Computed values

Compound; Space group; Theory; Remark; Maximum zone-center phonon frequency (no LO-TO splitting) [1/cm]
TaAg₃Te₄; P4̄3m; r²SCAN+rVV10; without LO-TO splitting; 199